Calculated properties

When a substitutional carbon atom neighboring a substitutional antimony atom in elemental silicon-I (charge 0, spin 1/2, about C3v symmetry, nucleus: Si with 4 Si at 2.36 Å, 8.08 Å from the atom with the most spin, mean of 3 alike) is calculated with r2SCAN on HSE06 geometries (remark: the isotropic part lacks core polarization), the isotropic part of the ²⁹Si hyperfine tensor is -21.1 MHz and the ²⁹Si anisotropic hyperfine parameter b (with A∥ = a + 2b) is -1.19 MHz. We ran DD-PBE0 on HSE06 geometries on interstitial nitrogen neighboring interstitial nitrogen in 4H-carborundum (4H polytype, charge +1, spin 1/2, about C1 symmetry, nucleus: Si with 4 C at 1.85 to 1.90 Å, 2.78 Å from the atom with the most spin) (remark: this charge is never the stable one; the isotropic part lacks core polarization) and found that its isotropic part of the ²⁹Si hyperfine tensor is -106 MHz and its ²⁹Si anisotropic hyperfine parameter b (with A∥ = a + 2b) is -14.3 MHz. We ran DD-PBE0 on HSE06 geometries on germanium replacing silicon neighboring phosphorus replacing silicon in alpha-quartz silicon(IV) oxide (No. 154) (charge 0, spin 1/2, about C1 symmetry, nucleus: Si with 4 O at 1.60 to 1.62 Å, 3.15 Å from the atom with the most spin) (remark: this charge is never the stable one; the isotropic part lacks core polarization) and found that its isotropic part of the ²⁹Si hyperfine tensor is -13.6 MHz and its ²⁹Si anisotropic hyperfine parameter b (with A∥ = a + 2b) is -1.15 MHz. When carbon replacing silicon neighboring interstitial hydrogen in beta-trisilicon tetranitride (charge 0, spin 1/2, about Cs symmetry, nucleus: Si with 4 N at 1.72 to 1.77 Å, 2.79 Å from the atom with the most spin, mean of 2 alike) is calculated with PBEsol on HSE06 geometries (remark: this charge is never the stable one; the isotropic part lacks core polarization), the isotropic part of the ²⁹Si hyperfine tensor is -3.32 MHz and the ²⁹Si anisotropic hyperfine parameter b (with A∥ = a + 2b) is -1.25 MHz.